{"compound": "β-Ga2O3", "space_group": "C2/m", "system": "beryllium atom occupying a gallium lattice site paired with a hafnium atom occupying a gallium lattice site (BeGa–HfGa)", "method": "HSE06 hybrid DFT", "pair binding energy (Be_Ga⁰ + Hf_Ga⁺ → (Be_Ga–Hf_Ga)⁺, positive = bound) [eV]": 0.11, "pair binding energy (Be_Ga⁻ + Hf_Ga⁺ → (Be_Ga–Hf_Ga)⁰, positive = bound) [eV]": 0.58}
{"compound": "monoclinic HfO2", "space_group": "P2_1/c", "system": "indium atom occupying a hafnium lattice site paired with a strontium atom occupying a hafnium lattice site (InHf–SrHf)", "method": "r2SCAN meta-GGA", "remark": "the host may rearrange around In_Hf–Sr_Hf(0); the host may rearrange around Sr_Hf(+1)", "pair binding energy (In_Hf⁻ + Sr_Hf⁺ → (In_Hf–Sr_Hf)⁰, positive = bound) [eV]": 0.79}
{"compound": "GaInO4Zn", "space_group": "P2/m", "system": "fluorine atom occupying an oxygen lattice site paired with fluorine in an interstitial position (F_O–F_i), an ordered alloy", "method": "HSE06 hybrid DFT", "remark": "F_i can rearrange into a lower defect", "pair binding energy (F_O⁺ + F_i⁰ → (F_O–F_i)⁺, positive = bound) [eV]": 0.45, "pair binding energy (F_O⁺ + F_i⁻ → (F_O–F_i)⁰, positive = bound) [eV]": 0.88}
{"compound": "GaN", "system": "carbon atom occupying a gallium lattice site paired with a silicon atom occupying a gallium lattice site (CGa–SiGa)", "method": "r2SCAN meta-GGA", "pair binding energy (C_Ga⁺ + Si_Ga⁺ → (C_Ga–Si_Ga)²⁺, positive = bound) [eV]": 0.00}
{"compound": "A-La2O3", "system": "germanium atom occupying a lanthanum lattice site paired with a nitrogen atom occupying an oxygen lattice site (GeLa–NO)", "method": "PBE0", "remark": "Ge_La–N_O(+8) may not be converged; the host may rearrange around N_O(+7); N_O(+7) may not be converged", "pair binding energy (Ge_La⁺ + N_O⁷⁺ → (Ge_La–N_O)⁸⁺, positive = bound) [eV]": 0.45}
{"compound": "AlAs", "system": "carbon atom occupying an arsenic lattice site paired with an oxygen atom occupying an arsenic lattice site (CAs–OAs)", "method": "HSE06 hybrid DFT", "pair binding energy (Fermi level at the valence band maximum, positive = bound) [eV]": 0.72, "pair binding energy (Fermi level in the middle of the gap, positive = bound) [eV]": 0.72, "pair binding energy (Fermi level at the conduction band minimum, positive = bound) [eV]": -0.08, "pair binding energy (neutral pair from neutral constituents, positive = bound) [eV]": 2.14}
{"compound": "ordered Hf0.5Zr0.5O2", "space_group": "Pc", "system": "aluminum atom occupying a hafnium lattice site paired with a lanthanum atom occupying a zirconium lattice site (AlHf–LaZr), an ordered alloy", "method": "PBE0", "remark": "Al_Hf–La_Zr can rearrange into a lower defect", "pair binding energy (Al_Hf⁻ + La_Zr⁻ → (Al_Hf–La_Zr)²⁻, positive = bound) [eV]": 0.14}
{"compound": "alpha-quartz O2Si", "system": "boron atom occupying a silicon lattice site paired with hydrogen in an interstitial position (B_Si–H_i)", "method": "HSE06 hybrid DFT", "remark": "B_Si–H_i(-2) is lower with its parts further apart; the host may rearrange around B_Si–H_i(-2)", "pair binding energy (Fermi level at the conduction band minimum, positive = bound) [eV]": -1.22}
{"compound": "baddeleyite (O2Zr)", "system": "silicon atom occupying a zirconium lattice site paired with an yttrium atom occupying a zirconium lattice site (SiZr–YZr)", "method": "HSE06 hybrid DFT", "remark": "the host may rearrange around Si_Zr–Y_Zr(+1)", "pair binding energy (Si_Zr⁺ + Y_Zr⁰ → (Si_Zr–Y_Zr)⁺, positive = bound) [eV]": 0.59}
{"compound": "AlN", "system": "gallium atom occupying an aluminum lattice site paired with an oxygen atom occupying a nitrogen lattice site (GaAl–ON)", "method": "r2SCAN meta-GGA", "pair binding energy (Ga_Al⁰ + O_N⁺ → (Ga_Al–O_N)⁺, positive = bound) [eV]": 0.00, "pair binding energy (Ga_Al⁰ + O_N⁻ → (Ga_Al–O_N)⁻, positive = bound) [eV]": 1.26}
{"compound": "3C-SiC", "space_group": "F-43m", "system": "B on C's site next to B on C's site", "method": "HSE06 hybrid DFT", "pair binding energy (B_C⁰ + B_C⁺ → (B_C–B_C)⁺, positive = bound) [eV]": 0.98, "pair binding energy (B_C⁰ + B_C⁰ → (B_C–B_C)⁰, positive = bound) [eV]": 1.05, "pair binding energy (B_C⁻ + B_C⁰ → (B_C–B_C)⁻, positive = bound) [eV]": 0.55, "pair binding energy (B_C⁻ + B_C⁻ → (B_C–B_C)²⁻, positive = bound) [eV]": -0.46}
{"compound": "α-Al2O3", "space_group": "R-3c", "system": "lanthanum atom occupying an aluminum lattice site paired with a silicon atom occupying an aluminum lattice site (LaAl–SiAl)", "method": "HSE06 hybrid DFT", "remark": "some electrons of La_Al–Si_Al(-3) may be the host's own; some electrons of Si_Al(-3) may be the host's own", "pair binding energy (Fermi level at the conduction band minimum, positive = bound) [eV]": 1.15}
{"compound": "zinc-blende Si0.5Ge0.5", "system": "silicon divacancy (VSi–VSi), an ordered alloy", "method": "HSE06 hybrid DFT", "remark": "v_Si–v_Si(+1) can rearrange into a lower defect; v_Si–v_Si can rearrange into a lower defect", "pair binding energy (Fermi level at the valence band maximum, positive = bound) [eV]": 0.74}
{"compound": "zinc-blende InP", "space_group": "F-43m", "system": "Se on P's site next to Se on P's site", "method": "HSE06 hybrid DFT", "pair binding energy (Se_P⁺ + Se_P⁺ → (Se_P–Se_P)²⁺, positive = bound) [eV]": -0.28}
{"compound": "β-Si3N4", "space_group": "P63/m", "system": "O on N's site next to interstitial H", "method": "PBE0", "remark": "the host may rearrange around O_N(-1)", "pair binding energy (O_N⁻ + H_i⁻ → (O_N–H_i)²⁻, positive = bound) [eV]": -0.09}
{"compound": "diamond cubic Si", "space_group": "Fd-3m", "system": "Pt on Si's site next to interstitial F", "method": "HSE06 hybrid DFT", "pair binding energy (Pt_Si⁰ + F_i⁺ → (Pt_Si–F_i)⁺, positive = bound) [eV]": 0.82, "pair binding energy (Pt_Si⁻ + F_i⁺ → (Pt_Si–F_i)⁰, positive = bound) [eV]": 0.98, "pair binding energy (Pt_Si⁰ + F_i⁻ → (Pt_Si–F_i)⁻, positive = bound) [eV]": 1.00}